Simulation summary

crystal, space group, system, functional, remark, result
the gas-phase reaction SiH3(NMe2) → SiH(NMe2) + H2, -, -, ωB97M-V//PBE0-D3(BJ), -, reaction enthalpy at 298 K 145.5 kJ/mol; Gibbs energy of reaction at 298 K and 1 bar 113 kJ/mol; Gibbs energy of reaction at 500 K and 1 bar 90 kJ/mol; Gibbs energy of reaction at 700 K and 1 bar 66 kJ/mol
O interstitial at the Σ5 (310)[001] symmetric tilt grain boundary in CsCl-type RhAl, -, solute coverage of one atom per 0.84 nm², DFT-r2SCAN, not checked against measurements, segregation energy from an interstitial site in bulk RhAl (negative if bound) (most stable site) -3.00 eV
zinc-blende GeSi, F-43m, "In on Ge's site, ordered model, charge -1, no free-carrier scattering, 1e20 defects/cm³", r2SCAN + T-matrix and Boltzmann transport, "this method missed its lab check on dopants that give free carriers; the real, disordered material conducts heat much less well", mean phonon-defect scattering rate from the force-constant change alone (0.5 THz) 0.0037 ns⁻¹; mean phonon-defect scattering rate from the force-constant change alone (1 THz) 0.059 ns⁻¹; mean phonon-defect scattering rate from the force-constant change alone (1.5 THz) 0.34 ns⁻¹; mean phonon-defect scattering rate from the force-constant change alone (2 THz) 2.0 ns⁻¹; mean phonon-defect scattering rate from the force-constant change alone (3 THz) 53 ns⁻¹; mean phonon-defect scattering rate from the force-constant change alone (4 THz) 31 ns⁻¹
aqueous cleavage of the Si-O bond of Si(OH)2-O in the ring Si(OH)2O(Si(OH)2O)2 (a cluster model of strained SiO2) by acid hydrolysis with H3O⁺, -, "3 extra explicit H2O, [etchant] = 1 M, associative pathway", ωB97M-V/SMD//B3LYP-D4, "this method missed its lab check; probably too high, as the hydronium must stay beside the bond", electronic energy of the product complex relative to the separated reactants -42.7 kJ/mol
SiH2SiH2* → 2 SiH2* on Si-terminated CoSi2(111), -, -, harmonic transition-state theory on rev-vdW-DF2, this method missed its lab check on barriers; a bond is so stretched that an adsorbate may be little more than its pieces; no saddle was found on the path, log10 of the forward rate constant in s⁻¹ (200 °C) 13.0; log10 of the forward rate constant in s⁻¹ (300 °C) 13.1; log10 of the forward rate constant in s⁻¹ (400 °C) 13.1
"substrate-free HfO2 film with a thickness of 8 cation layers, cut parallel to the (011) plane of the polar Pca21 crystal", -, "polar axis along c, under -3% biaxial strain, clean surfaces", HSE06 on r2SCAN+rVV10 geometries, not checked against measurements, energy of the equally strained crystal that it was cut from relative to the bulk monoclinic (P21/c) phase without strain 155.9 meV per cation
amorphous In-Ga-Zn oxide (In:Ga:Zn = 1:3:6), -, "O atom (bonded to 1 Ga and 2 Zn; 3.61 Å from the defect) at interstitial H (charge +1; as a hydroxyl; nearest metals Zn at 2.4 Å, Zn at 2.5 Å, Zn at 2.5 Å, Zn at 2.6 Å and Ga at 2.8 Å)", DFT-r2SCAN, such values missed their lab check; a learned potential made the glass, quadrupole coupling C_Q of ¹⁷O -4.47 MHz; field-gradient asymmetry η 0.85
amorphous In-Ga-Zn oxide (In:Ga:Zn = 3:1:2), -, "O atom (bonded to 3 In and 1 Zn; 3.09 Å from the defect) at interstitial H (charge -1; as H on metal; nearest metals Ga at 1.6 Å, In at 2.2 Å, Zn at 3.2 Å, Zn at 3.3 Å and Zn at 3.3 Å)", LAK on r2SCAN geometries, "such values missed their lab check; a learned potential made the glass; usually not the lowest form at this charge; the sign means little, as η is near 1", quadrupole coupling C_Q of ¹⁷O 1.54 MHz
MoO2I2* → MoO2I* + I* on the Si-terminated (10-11) surface of hexagonal MoSi2, -, -, r2SCAN+rVV10//rev-vdW-DF2, the same calculation in rev-vdW-DF2 missed its lab check; it probably has a faster way to split, activation barrier from the adsorbed reactant 0.03 eV; energy of the transition state relative to the gas-phase reactant -4.03 eV
Cu (copper), #225, "unsupported (110) film with a thickness of 3.03 nm, made, thickness of 24 atomic planes", PBEsol on rescaled r2SCAN geometries, this method missed its lab check on elements' work functions, work function 4.49 eV
an intermediate of the gas-phase ligand exchange TiI4 + Al(C2H5)3 → Ti(C2H5)I3 + Al(C2H5)2I, -, "singlet, with both the old and the new bonds", r2SCAN-D4//ωB97X-D3(BJ), not checked against measurements, enthalpy at 298 K relative to the separated reactants -24.6 kJ/mol
[1-210] symmetric tilt grain boundary with (30-34) boundary plane in hcp Zr, -, -, RPBE, not checked against measurements; may depend on the cell's size, work of separation 2.53 J/m²
"SiMe3(NHSiMe3) adsorbed on amorphous Si2N2O with 1.7 NH2, 3.4 OH and 3.4 NH per nm²", -, "non-dissociative adsorption, θ = 0.85 nm⁻²", rev-vdW-DF2//r2SCAN+rVV10, "not checked against measurements; one small patch, and a learned potential made the glass; the surface is metastable, as it has a lower form", adsorption energy (negative if bound) -0.79 eV
antipolar orthorhombic Pbca Hf0.5Zr0.5O2 with a carbon cation fraction of 12.5%, -, "fully relaxed, single Hf14Zr14C4O64 SQS", r2SCAN+rVV10, not checked against measurements, energy relative to the polar Pca21 phase -16.0 meV per formula unit
CH3CH(O)CH2NCH2 adsorbed on Ni-terminated δ-Ni2Si(100) (axes b < a < c), -, -, optB88-vdW//rev-vdW-DF2, the same calculation in rev-vdW-DF2 missed its lab check, "formation energy (against CH4(g), NH3(g), H2O(g) and H2(g)) 2.76 eV"
supported Mn_4 cluster on bare AlN(10-10), -, "most stable cluster geometry obtained, surface reaction not included", rev-vdW-DF2, the same calculation in r2SCAN+rVV10 missed its lab check; its magnetic state differs between methods; the flat form isn't level, binding energy per atom against isolated adatoms (positive if bound) 0.44 eV; energy to detach one atom as an isolated adatom 0.76 eV; binding energy per atom against free atoms (positive if bound) 2.54 eV; energy to split into adsorbed clusters of 2 and 2 atoms 0.60 eV
amorphous phase of In-Ga-Zn-O with 4:1:1 cation stoichiometry, -, "O atom (bonded to 2 Ga and 1 Zn; 3.63 Å from the defect) at interstitial H (charge -1; as H on metal; nearest metals Zn at 1.7 Å, Ga at 1.7 Å, Zn at 2.3 Å, Zn at 2.7 Å and Ga at 3.1 Å)", DFT-r2SCAN, "not checked against measurements; a learned potential made the glass; usually not the lowest form at this charge; without the cell's charged background, about 0.2 eV higher per unit of positive charge; with the core hole its sign may differ", initial-state O 1s binding-energy shift (relative to its element's mean in the defect-free film) 0.34 eV; initial-state O 1s binding-energy shift (relative to the same atom without the defect) 0.07 eV
the reaction TaCp(CO)2* → Ta(CO)2* + (Cp)* on Al-terminated Al3Ta(110), -, -, optB88-vdW//rev-vdW-DF2, this method puts whole depositions too far uphill, reaction energy (each species adsorbed separately) 1.15 eV
layer of C adatoms on the (110) surface of IrAl with mixed Al-Ir termination, -, in-plane cell area 1.02 nm², rev-vdW-DF2, -, work function (1.0 per nm²) 5.17 eV; mean Bader charge per adsorbate (1.0 per nm²) -1.19 e; work function (3.9 per nm²) 5.08 eV; mean Bader charge per adsorbate (3.9 per nm²) -1.10 e; work function (4.9 per nm²) 5.23 eV; mean Bader charge per adsorbate (4.9 per nm²) -1.09 e
"OH on H-terminated Si(111), all top-layer Si dangling bonds capped by H", -, "non-dissociative adsorption, θ = 0.87 nm⁻²", r2SCAN+rVV10, not checked against measurements; a bond of the surface opens, adsorption energy (negative if bound) -2.11 eV
low-density amorphous InGaZnO4 (5.24 g/cm³), -, "O atom (bonded to 2 In and 1 Ga at 1.81 to 2.16 Å), melt-quench model no. 2, without defects", DFT-r2SCAN, such values missed their lab check; a learned potential made the glass, quadrupole coupling C_Q of ¹⁷O 4.87 MHz; field-gradient asymmetry η 0.17
CH3C(CH2)CH3 adsorbate on an ε-TaN(10-11) slab with N termination, -, -, rev-vdW-DF2, this method missed its lab check on binding energies, harmonic free energy of adsorption at 10 Pa (200 °C) -0.57 eV; harmonic free energy of adsorption at 10 Pa (300 °C) -0.28 eV; harmonic free energy of adsorption at 10 Pa (400 °C) 0.00 eV
α-quartz SiO2, P3221, "Al on Si's site next to As on Si's site, charge -1, spin 1/2, about C1 symmetry, nucleus: Al with 4 O at 1.72 to 1.75 Å, part of the defect, 3.15 Å from the atom with the most spin", DFT-HSE06, this charge is never the stable one, quadrupole coupling eQVzz/h of ²⁷Al 3.51 MHz; field-gradient asymmetry η 0.70; net spin on the atom (in its Voronoi cell) 0.001 electrons
tantalum–platinum neutral-atom pair in isolation, -, "zero of energy at infinitely separated atoms, lowest electronic state obtained", scalar-relativistic LDA, not checked against measurements, interaction energy (0.45 Å apart) 7494.3 eV; interaction energy (0.5 Å apart) 5268.2 eV; interaction energy (0.6 Å apart) 2657.6 eV; interaction energy (0.7 Å apart) 1446.6 eV; interaction energy (0.8 Å apart) 821.3 eV; interaction energy (0.9 Å apart) 478.9 eV